Calculated properties

r2SCAN gives the point defect Mn_{Ti} in intermetallic Ti3Sn [Pm-3m, No. 221] (1-in-24 replacement) (remark: doubtful: the cells may be in different spin or electronic states, so their differences needn't come from the stated change) an energy of substitution of -0.2 eV. PET-OMat-S (machine-learned potential) predicts that Pb substituting for As in U3As4 [I-43d] (1 in 16) has an energy of substitution of 2.5 eV. r2SCAN gives the point defect Zr_{Hf} in hafnium ruthenium carbide HfRu3C [Pm-3m, No. 221] (1-in-8 replacement) an energy of substitution of 0.1 eV. PBEsol predicts that the point defect Ni_{Cu} in yttrium gold copper silicide Y2AuCuSi2 [P-6m2, No. 187] (1-in-4 replacement) has an energy of substitution of -0.4 eV. LDA gives the point defect Bi_{Ge} in wurtzite-stannite copper cadmium germanium sulfide (1-in-4 replacement) (remark: doubtful: it includes the strain energy of another functional's geometry) an energy of substitution of 1.6 eV. SevenNet-0 (machine-learned potential) gives the point defect Cl_{O} (site 1 of 2) in sodium neptunium oxide Na5NpO6 [C2/m, No. 12] (1-in-18 replacement) an energy of substitution of 0.3 eV. HSE06 predicts that the point defect Cu_{Mn} in tantalum manganese boride TaMnB4 [P6/mmm, No. 191] (1-in-8 replacement) (remark: doubtful: it includes the strain energy of another functional's geometry) has an energy of substitution of 1.9 eV. r2SCAN gives the point defect Fe_{Ge} in hexagonal-diamond germanium [P6_3/mmc, No. 194] (1-in-48 replacement) an energy of substitution of 2.3 eV. rVV10 predicts that the point defect Te_{I} (site 2 of 3) in ZrI2Cl [Amm2, No. 38] (1-in-16 replacement) has an energy of substitution of 0.6 eV. rev-vdW-DF2 gives the point defect Ga_{Hg} (next to 2 Se and 2 Te) in ordered Mg0.25Hg0.75Se0.5Te0.5 [Pmm2, No. 25] (1-in-12 replacement) (remark: doubtful: it includes the strain energy of another functional's geometry) an energy of substitution of -0.4 eV. HSE06 predicts that Nb substituting for Hf (12-fold site) in Hf6VAs2 [P31m] (1 in 18) (remark: doubtful: it includes the strain energy of another functional's geometry) has an energy of substitution of -0.3 eV. r2SCAN gives the point defect Sb_{Ta} in lanthanum tantalum oxide LaTa4O12 [Im-3m, No. 229] (1-in-8 replacement) (remark: doubtful) an energy of substitution of 5.8 eV. r2SCAN+rVV10 predicts that Ag substituting for Zn in CaZnIn [P31m] (1 in 9) has an energy of substitution of 0.1 eV. PET-OMat-S (machine-learned potential) predicts that the point defect Bi_{Te} (site 4 of 5) in ordered PtS0.4Se0.6Te [P3m1, No. 156] (1-in-15 replacement) (remark: doubtful: it includes the strain energy of another functional's geometry) has an energy of substitution of 0.2 eV. r2SCAN gives Pb substituting for Li in LiMnBO3 [P-6] (1 in 6) (remark: not the ground state) an energy of substitution of 5.4 eV. PBEsol predicts that the point defect La_{Y} in Mg3Y3CuZnAl [P-6, No. 174] (1-in-9 replacement) has an energy of substitution of 0.3 eV. PBEsol gives Sr substituting for Rb (site 2 of 2) in Rb2ThSnS4 [P2/m] (1 in 8) an energy of substitution of -0.1 eV. PBEsol predicts that Cd substituting for Mg in MgGa2Te4 [I-4] (1 in 5) has an energy of substitution of 0.8 eV. PBEsol gives Zn substituting for Cd in a sheet of CdBr2 (1 in 12) an energy of substitution of 0.2 eV. PET-OMat-S (machine-learned potential) gives the point defect Mg_{Ni} in palladium nickel germanide PdNiGe [P4/nmm, No. 129] (1-in-8 replacement) an energy of substitution of 1.1 eV. PBEsol gives Mg substituting for Sn in chalcopyrite CdSnAs2 [I-42d] (1 in 8) an energy of substitution of 0.5 eV. HSE06 predicts that the point defect In_{Nb} in niobium telluride Nb3Te4 [P6_3/m, No. 176] (1-in-18 replacement) (remark: doubtful) has an energy of substitution of 2.3 eV. HSE06 gives Pt substituting for Ag (next to 8 Ag, 2 Al and 2 In) in Ag6InAl [P4/mmm] (1 in 24) an energy of substitution of -1.1 eV. HSE06 gives the point defect Cu_{Ag} in 2H-elemental silver (1-in-36 replacement) an energy of substitution of 0.3 eV. AM05 predicts that W substituting for Zn in LiNbO3-type ZnSnO3 [R3c] (1 in 8) (remark: doubtful: it includes the strain energy of another functional's geometry) has an energy of substitution of 2.4 eV. SevenNet-l3i5 (machine-learned potential) gives the point defect Ni_{Cu} in intermetallic CuGa5 [I4/mcm, No. 140] (1-in-4 replacement) an energy of substitution of -0.8 eV. r2SCAN gives the point defect Sb_{Bi} in Sr4PBiO [I4mm, No. 107] (1-in-5 replacement) an energy of substitution of -0.4 eV. r2SCAN+rVV10 predicts that the point defect Cd_{Au} in barium gold germanide BaAuGe [P2_13, No. 198] (1-in-8 replacement) has an energy of substitution of 0.8 eV. AM05 gives Hf substituting for Ta in MgTaRh2 [P4/mmm] (1 in 8) (remark: doubtful: it includes the strain energy of another functional's geometry) an energy of substitution of -1.2 eV. r2SCAN+SOC gives the point defect Ti_{Zr} (8-fold site) in intermetallic Zr5Ga3 [P6_3/mcm, No. 193] (1-in-20 replacement) (remark: doubtful: it includes the strain energy of another functional's geometry) an energy of substitution of 0.1 eV. LDA predicts that the point defect Sn_{Al} (site 3 of 4) in intermetallic Ca3YAl8 [P3m1, No. 156] (1-in-24 replacement) (remark: doubtful: it includes the strain energy of another functional's geometry) has an energy of substitution of -0.1 eV. LDA gives the point defect Ta_{Y} in intermetallic YScPt2 [P2_1/m, No. 11] (1-in-8 replacement) (remark: doubtful: it includes the strain energy of another functional's geometry) an energy of substitution of 1.8 eV.